First-principles data

rev-vdW-DF2//r2SCAN+rVV10 run on a-HfO2 (6.7 OH/nm²), trimethylindium adsorbed on a full inhibitor layer of butanethiol (bound by BuSH + OH* → C4H9S* + H2O; 3.3 per nm²), less one molecule per cell,, lateral cell area: 1.19 nm² (remark: not checked against measurements; one patch of a glass that a learned potential made) finished: adsorption energy of the intact molecule, negative when bound = -0.86 eV
r2SCAN+rVV10 run on bare (100) face of TiN, reaction [C4H7O2]* + Mo(CO)6 → [C4H7O2]Mo(CO)5* + CO at a full inhibitor layer of butanoic acid (bound by nPrCOOH → C4H7O2* + ½ H2; 5.6 per nm²), less one molecule per cell,, lateral cell area: 1.78 nm² (remark: not checked against measurements; a higher saddle may lie on the way; an unconfirmed saddle) finished: saddle-point energy relative to the isolated reactants = 0.96 eV, activation barrier from the adsorbed state = 1.34 eV